Computed values

compound, symmetry, case, theory, remark, result
Si0.5Ge0.5 grown pseudomorphically on Si(001), -, Ge atom (bonded to 2 Si at 2.40 to 2.41 Å and 1 Ge at 2.58 Å; 2.1 Å from the defect's centre; 2.2 Å into the Si0.5Ge0.5 from the interface) at a Ge vacancy (charge 0; 0.7 Å into the Si0.5Ge0.5 from the interface) in a stack, PBEsol ΔSCF on HSE06 geometries, atoms' shifts narrowly missed their lab check; one small model of the interface; includes a wider rearrangement of the stack; atoms move off their sites, Ge 2p CLS vs. the mean BE in the defect-free Si0.5Ge0.5 interior -0.21 eV; initial-state part of ΔE_B(Ge 2p) w.r.t. the mean E_B of interior sites in Si0.5Ge0.5 with the defect absent 0.06 eV; final-state contribution to the Ge 2p binding-energy shift relative to the mean line inside defect-free Si0.5Ge0.5 -0.27 eV
zinc-blende SiGe, F-43m, "P on Ge's site next to Sb on Si's site, an ordered alloy, charge 0, atom: Ge with 3 Si at 2.37 to 2.39 Å and 1 Sb at 2.62 Å, 2.6 Å from the defect", r2SCAN ΔSCF, such values missed their lab check; one k-point can split like atoms by about 0.3 eV, change in germanium 2p binding energy from its perfect-crystal value -0.01 eV; initial-state term of ΔE_B(Ge 2p) (defective minus perfect crystal) 0.05 eV; screening contribution to the Ge 2p binding-energy shift with respect to the pristine crystal -0.06 eV
m-zirconia, -, "Ge_Zr–Ge_Zr center, charge -2, atom: Ge with 6 O at 1.86 to 2.25 Å, part of the defect", r2SCAN ΔSCF, such values missed their lab check, Ge 2p BE shift referenced to the germanium-on-zirconium defect with charge 0 -0.42 eV; initial-state contribution to the Ge 2p core-level shift relative to substitutional Ge on the Zr site in charge state 0 -0.38 eV; final-state relaxation contribution to the Ge 2p BE shift (reference: Ge on the Zr sublattice at charge 0) -0.04 eV
diamond-cubic germanium, Fd-3m, "Li_i–Ga_Ge center, at the measured lattice, charge 0, atom: Ge with 3 Ge at 2.44 to 2.48 Å, 1 Ga at 2.47 Å and 1 Li at 2.78 Å, 2.5 Å from the defect", r2SCAN ΔSCF, such values missed their lab check; one k-point can split like atoms by about 0.3 eV, change in germanium 2p binding energy from its perfect-crystal value -0.22 eV; initial-state term of ΔE_B(Ge 2p) (defective minus perfect crystal) -0.20 eV; screening contribution to the Ge 2p binding-energy shift with respect to the pristine crystal -0.02 eV